Q: What does DFT-r2SCAN give for La4Ge2As (space group I-42d, tetragonal)?
A: The Fermi-level density of states is 0.87 per eV per atom.

Task: estimate the DFT-r2SCAN result for CaAuZn2Al (space group Imm2, orthorhombic).
Answer: Im ε_inter at ħω = 3 eV 7.6 and Im ε_inter at ħω = 5 eV 5.1

Task: estimate the DFT-r2SCAN result for La3RhC4 (space group C2/m, monoclinic).
Answer: maximum ρλ over the transport axes 63.8 ×10⁻¹⁶ Ω m²

Task: estimate the DFT-r2SCAN result for Ti3CuAl2C (space group Fd-3m, cubic).
Answer: color coordinate L* 77, CIELAB a* 0.00, CIELAB b* 6 and colour coordinate C* (CIELAB) 6

Q: What does r2SCAN+rVV10 give for Sr3ZnAl (space group Cmcm, orthorhombic)?
A: The elastic constant C11 is 49.0 GPa, the elastic constant C12 is 14.4 GPa, the elastic constant C13 is 8.2 GPa, the elastic constant C22 is 33.8 GPa, the elastic constant C23 is 14.0 GPa and the elastic constant C33 is 49.0 GPa.

Task: estimate the DFT-r2SCAN result for ScMgPd2 (space group P4/mmm, tetragonal).
Answer: elastic constant C11 141 GPa, elastic constant C12 96.5 GPa, elastic constant C13 91.3 GPa, elastic constant C33 141 GPa, elastic constant C44 46.1 GPa and elastic constant C66 60.1 GPa

Q: What does DFT-r2SCAN give for AgSbOSe (space group P2_1, monoclinic)?
A: The energy above the hull (EAH) is 89 meV atom⁻¹, the cohesive energy (E_coh) is 3.31 eV atom⁻¹, the crystallographic density Dx is 5.95 g/cc and the ΔHf (incl. SOC) is -0.601 eV atom⁻¹.

Q: What does r2SCAN+rVV10 give for RbEuAsS3 (space group P21/c)?
A: The formation energy from the elements is -1.36 eV atom⁻¹.